At the r2SCAN level, YScNiRh (#216) shows a nearest neighbours (Sc–Ni) of 2.85 Å, a nearest neighbours (Y–Ni) of 2.85 Å and a nearest neighbours (Y–Rh) of 2.85 Å.
At the r2SCAN level, Pd7SnSb2 (#139) shows a nearest neighbours (Pd–Sb) of 2.66 Å, a nearest neighbours (Pd–Pd) of 2.83 Å and a nearest neighbours (Pd–Sn) of 2.83 Å.
According to r2SCAN+rVV10, Cs2ReBr5Cl (#107) has a nearest neighbours (Re–Cl) of 2.37 Å, a nearest neighbours (Re–Br) of 2.52 Å and a nearest neighbours (Cs–Br) of 3.73 Å.
At the r2SCAN level, KSbO3 (potassium metaantimonate) (#227) shows a nearest neighbours (Sb–O) of 1.99 Å and a nearest neighbours (K–O) of 2.65 Å.